Mo(110) with subsurface interstitial F, 10.7 F/nm² adlayer (6 per cell), weakest-bound atom placed in its most stable position 2.15 to 4.3 Å beneath the surface, all others adsorbed by rev-vdW-DF2 => ν_min(F) (lowest of 3 modes, fixed host) 313 cm^-1, F vibrational frequency (second highest of three modes, frozen lattice) 487 cm^-1, highest of the three vibrational frequencies of F (host atoms fixed) 522 cm^-1
an extra F atom in amorphous Ta50Si20N30, in one cell, at the most stable site, with nearby atoms Ta 2.14, Ta 2.17, Ta 2.20 Å away by DFT-r2SCAN (remark: a most stable site has a host atom moved to another place, and a lower one may have been missed; a learned potential made the glass) => fluorine vibrational wavenumber in the fixed host (lowest of three modes) 178 cm^-1, second-highest of the three vibrational frequencies of F in the frozen host 353 cm^-1, highest of the three F vibrational frequencies with host atoms fixed 485 cm^-1
additional F atom in a-W36Si14N50, in one cell, at the most stable site, with nearby atoms Si 1.64, W 2.22, N 2.58 Å away by DFT-r2SCAN (remark: a most stable site has a host atom moved to another place, and a lower one may have been missed; a learned potential made the glass) => fluorine vibrational wavenumber in the fixed host (lowest of three modes) 243 cm^-1, second-highest of the three vibrational frequencies of F in the frozen host 294 cm^-1, highest of the three F vibrational frequencies with host atoms fixed 608 cm^-1
F/W(100) penetration TS, 1.2 × 10¹⁴ F atoms/cm², between the preferred subsurface site in the top 2.15 Å and the preferred site 2.15–4.3 Å deep by rev-vdW-DF2 => F vib. freq. (fixed host, lower of 2 modes ⊥ to path) 393 cm^-1, F vib. freq. (fixed host, higher of 2 modes ⊥ to path) 668 cm^-1
F adsorbed on Rh(100), 3 F adatoms per cell (5.2 nm⁻²), the most weakly bound one in its preferred site while the rest remain adsorbed by rev-vdW-DF2 => ν_min(F) (lowest of 3 modes, fixed host) 103 cm^-1, F vibrational frequency (second highest of three modes, frozen lattice) 230 cm^-1, highest of the three vibrational frequencies of F (host atoms fixed) 371 cm^-1
additional F atom in a-W2C, in one cell, at the most stable site, with nearby atoms W 2.01, W 2.16, C 2.45 Å away by DFT-r2SCAN (remark: a most stable site has a host atom moved to another place, and a lower one may have been missed; a learned potential made the glass) => fluorine vibrational wavenumber in the fixed host (lowest of three modes) 292 cm^-1, second-highest of the three vibrational frequencies of F in the frozen host 324 cm^-1, highest of the three F vibrational frequencies with host atoms fixed 511 cm^-1
F in a subsurface interstitial site of stepped Ir(211), least tightly bound of 7 adsorbed F per cell (9.6 per nm²), incorporated at its most favorable site up to 2.15 Å into the slab, with the others kept on the surface by rev-vdW-DF2 (remark: metastable, as a structure with a displaced host atom lies over 1 eV lower) => ν_min(F) (lowest of 3 modes, fixed host) 343 cm^-1, F vibrational frequency (second highest of three modes, frozen lattice) 418 cm^-1, highest of the three vibrational frequencies of F (host atoms fixed) 447 cm^-1
saddle-point configuration for an inward F hop at the (Ni,Si)-terminated NiSi(111) surface, axes b < a < c, the most weakly bound atom of an adsorbed layer of 10.4 F atoms/nm² (8 per cell), with the others left on the surface, between its most stable site up to 2.15 Å deep and that 2.15 to 4.3 Å deep by rev-vdW-DF2 (remark: the saddle leads to a state with a displaced host atom) => F vib. freq. (fixed host, lower of 2 modes ⊥ to path) 189 cm^-1, F vib. freq. (fixed host, higher of 2 modes ⊥ to path) 402 cm^-1